Q: What does HSE06 on r2SCAN geometries give for an O atom (bonded to 1 In and 3 Zn at 1.89 to 2.14 Å) in a-InGaZnO4 obtained at a quenching rate of 270 K ps⁻¹ (defect-free quenched configuration #4) (remark: such values missed their lab check; a learned potential made the glass; the sign means little, as η is near 1)?
A: The quadrupole coupling C_Q of ¹⁷O is 1.38 MHz.